Simulation summary

Formula; Space group; Case; Functional; Remark; E_f [eV]
orthorhombic La3Pd; Cmcm, No. 63; Vac_Pd^{×} defect, supercell of 24 atoms, under palladium-rich conditions; r2SCAN+SOC; doubtful: it includes the strain energy of another functional's geometry; 2.0
Ba2MgAg3Sn4; P-4m2; neutral Ag vacancy (5-fold site), 30-atom cell, from the pure elements; r2SCAN+SOC; doubtful: it includes the strain energy of another functional's geometry; 0.8
MgSnAt4; -; Vac_Sn^{×} defect in a sheet, 36-atom host supercell, chemical potentials taken from the elemental phases; DFT-HSE06; doubtful: it includes the strain energy of another functional's geometry; 2.1
trigonal In2Ga6N7As; P3m1, No. 156; Vac_N^{×} defect (site 4 of 7), 48-atom host supercell, chemical potentials taken from the elemental phases; DFT-HSE06; doubtful: it includes the strain energy of another functional's geometry; 3.1
trigonal HgBr2; P-3m1, No. 164; Vac_Br^{×} defect, supercell of 27 atoms, under bromine-rich conditions; PET-OMat-S (machine-learned potential); doubtful: it includes the strain energy of another functional's geometry; 1.4
hexagonal Y2Ni3Cu; P6_3/mmc, No. 194; Cu_Y^{×} defect, 36-atom host supercell, chemical potentials taken from the elemental phases; vdW-DF2; doubtful: it includes the strain energy of another functional's geometry; -0.5
trigonal Ti4Nb3Pt2; P-3m1, No. 164; H_i^{×} defect, 36-atom host supercell, chemical potentials taken from the elemental phases; DFT-HSE06; doubtful: it includes the strain energy of another functional's geometry; -0.5
hexagonal Ni7Sn; P-6m2, No. 187; Vac_Ni^{×} defect (site 1 of 3), supercell of 24 atoms, under nickel-rich conditions; DFT-PBEsol; -; 1.8